high-temperature Ir2LaSi2, structure optimized with r2SCAN by r2SCAN + SOC -> product of bulk resistivity and electron mean free path for current along a, with constant mean free path 12.0 ×10⁻¹⁶ Ω m², ρλ along the c axis at constant λ 65.7 ×10⁻¹⁶ Ω m², resistivity-mean free path product ρλ in the constant-λ approximation (from the orientationally averaged conductivity) 16.4 ×10⁻¹⁶ Ω m²